DFT results

reaction Ti(Cp)* + H* → Ti* + CpH* on Si-terminated C54-TiSi2(111)
functional: harmonic transition-state theory on rev-vdW-DF2
remark: this method missed its lab check on barriers; only an estimate, as no saddle converged
log10 of the forward rate constant in s⁻¹ at 200 °C, per site at unit coverages: -14.6
log10 of the forward rate constant in s⁻¹ at 300 °C, per site at unit coverages: -9.6
log10 of the forward rate constant in s⁻¹ at 400 °C, per site at unit coverages: -6.2
log10(k_rev/s⁻¹) at 300 °C, per site at unit coverages: 10.7

the reaction CCHCHCHCCHC* + O* → CCHCCHCHCC* + OH* on Ru(10-11)
functional: harmonic transition-state theory on optB88-vdW//rev-vdW-DF2
remark: the same calculation in rev-vdW-DF2 missed its lab check on barriers
log10 of the forward rate constant in s⁻¹ at 200 °C, per site at unit coverages: -4.4
log10 of the forward rate constant in s⁻¹ at 300 °C, per site at unit coverages: -1.4
log10 of the forward rate constant in s⁻¹ at 400 °C, per site at unit coverages: 0.8
log10(k_rev/s⁻¹) at 300 °C, per site at unit coverages: 3.9

AlHCl* dissociation to AlCl* + H* at the (111) surface of rhodium
functional: harmonic transition-state theory on rev-vdW-DF2
remark: this method missed its lab check on barriers; a bond is so stretched that an adsorbate may be little more than its pieces
log10 of the rate constant of the forward reaction in s⁻¹ at 200 °C: 13.0
log10 of the rate constant of the forward reaction in s⁻¹ at 300 °C: 13.1
log10 of the rate constant of the forward reaction in s⁻¹ at 400 °C: 13.1

reaction Al(acac)(CH3)2* → Al(CH3)2* + acac* on Mo(321), acac: acetylacetonate
functional: harmonic transition-state theory on RPBE//rev-vdW-DF2
remark: the barrier may be far too high, as the path may not begin at the reactant's lowest pose
log10 of the rate constant of the forward reaction in s⁻¹ at 200 °C: 4.2
log10 of the rate constant of the forward reaction in s⁻¹ at 300 °C: 5.8
log10 of the rate constant of the forward reaction in s⁻¹ at 400 °C: 7.0
log10(k_rev/s⁻¹) at 300 °C, per site at unit coverages: 4.7
log10 of the reactive sticking coefficient at 300 °C: -1.6

CH3NCH* → CH3N* + CH* on Al/Sc-terminated Al3Sc(111)
functional: harmonic transition-state theory on RPBE//rev-vdW-DF2
log10 of the rate constant of the forward reaction in s⁻¹ at 200 °C: 3.8
log10 of the rate constant of the forward reaction in s⁻¹ at 300 °C: 5.5
log10 of the rate constant of the forward reaction in s⁻¹ at 400 °C: 6.6
log10(k_rev/s⁻¹) at 300 °C, per site at unit coverages: 1.0

BH3* dissociation to BH2* + H* at the (111) surface of copper
functional: harmonic transition-state theory on r2SCAN+rVV10//rev-vdW-DF2
remark: the same calculation in rev-vdW-DF2 missed its lab check on barriers
log10 of the rate constant of the forward reaction in s⁻¹ at 200 °C: 6.9
log10 of the rate constant of the forward reaction in s⁻¹ at 300 °C: 8.0
log10 of the rate constant of the forward reaction in s⁻¹ at 400 °C: 8.8
log10(k_rev/s⁻¹) at 300 °C, per site at unit coverages: 11.1
log10 of the reactive sticking coefficient at 300 °C: 0.0

the reaction Mo(C6H6)2* → Mo(cyclo[CCHCHCHCHCH])(C6H6)* + H* on Si-terminated tetragonal MoSi2(112)
functional: harmonic transition-state theory on rev-vdW-DF2
remark: this method missed its lab check on barriers; the barrier may be too low, as DFT didn't follow the whole path; no saddle, as the path falls straight to the products
log10 of the rate constant of the forward reaction in s⁻¹ at 200 °C: 8.8
log10 of the rate constant of the forward reaction in s⁻¹ at 300 °C: 9.5
log10 of the rate constant of the forward reaction in s⁻¹ at 400 °C: 10.0
log10(k_rev/s⁻¹) at 300 °C, per site at unit coverages: -9.7
log10 of the reactive sticking coefficient at 300 °C: 0.0

Al(CH3CH(CH2)CH3)Cl* → Al(CH3CH(CH2)CH3)* + Cl* on the Al/Ni-terminated NiAl(110) surface
functional: harmonic transition-state theory on RPBE//rev-vdW-DF2
remark: no saddle was found on the path
log10 of the rate constant of the forward reaction in s⁻¹ at 200 °C: 8.1
log10 of the rate constant of the forward reaction in s⁻¹ at 300 °C: 9.1
log10 of the rate constant of the forward reaction in s⁻¹ at 400 °C: 9.8
log10(k_rev/s⁻¹) at 300 °C, per site at unit coverages: 13.0

reaction cyclo[C(CHC)CCHCHCH]* → cyclo[C(CHC)CCCHCH]* + H* on Al-terminated RuAl(100)
functional: harmonic transition-state theory on RPBE//rev-vdW-DF2
log10 of the rate constant of the forward reaction in s⁻¹ at 200 °C: -1.8
log10 of the rate constant of the forward reaction in s⁻¹ at 300 °C: 1.0
log10 of the rate constant of the forward reaction in s⁻¹ at 400 °C: 2.9
log10(k_rev/s⁻¹) at 300 °C, per site at unit coverages: 3.6

the reaction Al(N(CH3)2)F2* → AlF2* + N(CH3)2* on Al/Co-terminated CoAl(110)
functional: harmonic transition-state theory on optB88-vdW//rev-vdW-DF2
remark: the same calculation in rev-vdW-DF2 missed its lab check on barriers
log10 of the rate constant of the forward reaction in s⁻¹ at 200 °C: 5.3
log10 of the rate constant of the forward reaction in s⁻¹ at 300 °C: 6.6
log10 of the rate constant of the forward reaction in s⁻¹ at 400 °C: 7.6
log10(k_rev/s⁻¹) at 300 °C, per site at unit coverages: 9.0
log10 of the reactive sticking coefficient at 300 °C: 0.0

reaction TiCpNCl2* → TiNCl2* + (Cp)* on N/Ti-terminated TiN(100)
functional: harmonic transition-state theory on optB88-vdW//rev-vdW-DF2
remark: the same calculation in rev-vdW-DF2 missed its lab check on barriers
log10 of the rate constant of the forward reaction in s⁻¹ at 200 °C: -5.7
log10 of the rate constant of the forward reaction in s⁻¹ at 300 °C: -2.5
log10 of the rate constant of the forward reaction in s⁻¹ at 400 °C: -0.3
log10(k_rev/s⁻¹) at 300 °C, per site at unit coverages: -4.1

elementary step SiI2OCH3* + * → SiIOCH3* + I* on NbSi2(10-12) with Si termination
functional: harmonic transition-state theory on rev-vdW-DF2
remark: this method missed its lab check on barriers
log10 of the rate constant of the forward reaction in s⁻¹ at 200 °C: 11.4
log10 of the rate constant of the forward reaction in s⁻¹ at 300 °C: 11.6
log10 of the rate constant of the forward reaction in s⁻¹ at 400 °C: 11.7

loss of the CH3CH(CH2)NC(CH3)NCH(CH3)CH3 ligand from Co(CH3CH(CH2)NC(CH3)NCH(CH3)CH3)* to the Co(0001) surface, leaving Co*
functional: harmonic transition-state theory on rev-vdW-DF2
remark: this method missed its lab check on barriers
log10 of the rate constant of the forward reaction in s⁻¹ at 200 °C: 2.8
log10 of the rate constant of the forward reaction in s⁻¹ at 300 °C: 4.4
log10 of the rate constant of the forward reaction in s⁻¹ at 400 °C: 5.6
log10(k_rev/s⁻¹) at 300 °C, per site at unit coverages: 4.7

SiFCH3* -> SiCH3* + F* on IrSi(011) with Si termination, in the b < a < c setting
functional: harmonic transition-state theory on RPBE//rev-vdW-DF2
log10 of the rate constant of the forward reaction in s⁻¹ at 200 °C: 7.7
log10 of the rate constant of the forward reaction in s⁻¹ at 300 °C: 8.6
log10 of the rate constant of the forward reaction in s⁻¹ at 400 °C: 9.2
log10(k_rev/s⁻¹) at 300 °C, per site at unit coverages: 6.8

Al–N(CH3)2 bond cleavage in Al(N(CH3)2)2F* giving Al(N(CH3)2)F* + N(CH3)2* on the Al termination of Al3Ti(110)
functional: harmonic transition-state theory on r2SCAN+rVV10//rev-vdW-DF2
remark: the same calculation in rev-vdW-DF2 missed its lab check on barriers
log10 of the rate constant of the forward reaction in s⁻¹ at 200 °C: 3.1
log10 of the rate constant of the forward reaction in s⁻¹ at 300 °C: 4.9
log10 of the rate constant of the forward reaction in s⁻¹ at 400 °C: 6.2
log10(k_rev/s⁻¹) at 300 °C, per site at unit coverages: 5.6
log10 of the reactive sticking coefficient at 300 °C: 0.0

the reaction Al(acac)* → Al* + acac* on Al/Rh-terminated RhAl(110), acac: acetylacetonate
functional: harmonic transition-state theory on RPBE//rev-vdW-DF2
remark: the saddle has no imaginary mode on a rigid slab; the barrier may be too low, as DFT didn't follow the whole path; DFT didn't follow the whole path
log10 of the rate constant of the forward reaction in s⁻¹ at 200 °C: -22.0
log10 of the rate constant of the forward reaction in s⁻¹ at 300 °C: -16.2
log10 of the rate constant of the forward reaction in s⁻¹ at 400 °C: -12.1
log10(k_rev/s⁻¹) at 300 °C, per site at unit coverages: 6.8